Calculated properties

| compound | space group | case | functional | remark | ω_max(Γ) [cm⁻¹] |
|---|---|---|---|---|---|
| Ti2SbS | R3m | - | DFT-PBEsol | without LO-TO splitting | 398 |
| Cd2HgZn3Te6 | P3m1 | - | MACE-MPA-0+D3(BJ) (machine-learned potential) | without LO-TO splitting | 182 |
| HfRhPtIn | I-4m2 | - | PET-OMat-S (machine-learned potential) | without LO-TO splitting | 176 |
| Zr4NiGa | I422 | - | DFT-PBEsol | without LO-TO splitting | 250 |
| Cu2TeBr6 | R-3 | - | optPBE-vdW | without LO-TO splitting | 188 |
| LiNbO3-type ZnTiO3 | R3c | +3% biaxial strain in the (0001) plane | DFT-r2SCAN | without LO-TO splitting | 749 |
| Mg4TeSe3 | Pm-3m | +2% biaxial strain in the (111) plane, other dimensions held | PET-OMat-S (machine-learned potential) | without LO-TO splitting | 240 |
| MgCd3Hg2S6 | P3m1 | +1.6% [11-20] uniaxial strain | B3LYP | without LO-TO splitting | 355 |